Task: estimate the r²SCAN result for Li2VSe2 (P-4m2, tetragonal) (P-4m2 order with 33% unlike pairs).
Answer: net magnetic moment μ 0.60 Bohr magnetons per atom

Q: What does GGA-PBE give for La4CoCd (F-43m)?
A: The net magnetic moment μ is 0.00 Bohr magnetons per atom.

Task: estimate the PBE+D3(BJ) result for PbMnI4 (R-3m, rhombohedral) (+1% biaxial strain in the (0001) plane, other dimensions held).
Answer: net magnetic moment μ 0.83 Bohr magnetons per atom

Task: estimate the DFT-LDA result for Mn3Ni3SbP2 (P-6, hexagonal).
Answer: net magnetic moment μ 0.74 Bohr magnetons per atom

Q: What does GGA-PBEsol give for CaMn2As2 (P-3m1)?
A: The net magnetic moment μ is 0.00 Bohr magnetons per atom.

Q: What does PBE+U give for K2Mn6O13 (C2/m, monoclinic)?
A: The net magnetic moment μ is 0.86 Bohr magnetons per atom.

Task: estimate the RPBE result for WVO4 (Pmma) (spins ferromagnetic).
Answer: net magnetic moment μ 0.22 Bohr magnetons per atom

Q: What does DFT-LDA give for LaYCr2O6 (P4/mmm, tetragonal) (remark: not the ground state)?
A: The net magnetic moment μ is 0.60 Bohr magnetons per atom.

Task: estimate the GGA-PBE result for Ti2Mo2CN3 (P3m1, trigonal) (remark: doubtful).
Answer: net magnetic moment μ 0.15 Bohr magnetons per atom

Task: estimate the optB88-vdW result for BiCoO2S (Pmm2, orthorhombic) (at 4.5 GPa).
Answer: net magnetic moment μ 0.00 Bohr magnetons per atom

Q: What does r²SCAN give for Sr4Cr6SO16 (C2)?
A: The net magnetic moment μ is 0.00 Bohr magnetons per atom.

Task: estimate the DFT-LDA result for Sr3HfMn2O9 (P4mm, tetragonal).
Answer: net magnetic moment μ 0.00 Bohr magnetons per atom

Q: What does rev-vdW-DF2 give for InCrBr3 (P21/c) (-1.5% biaxial strain in the (001) plane, other dimensions held)?
A: The net magnetic moment μ is 0.80 Bohr magnetons per atom.

Task: estimate the AM05 result for Mn2SeTe (P-6m2) (-3.6% uniaxial strain along [0001]).
Answer: net magnetic moment μ 0.00 Bohr magnetons per atom

Q: What does GGA-PBE give for Co2Si (dicobalt silicide) (Fm-3m, cubic) (spins alternating (001) planes)?
A: The net magnetic moment μ is 0.00 Bohr magnetons per atom.

Task: estimate the rSCAN result for Ni3In (Pm-3m, cubic).
Answer: net magnetic moment μ 0.22 Bohr magnetons per atom